Simulation summary

Crystal, Method, Remark, top zone-centre optical mode [1/cm]
CsCl-type YZn, DFT-r2SCAN, without LO-TO splitting, 149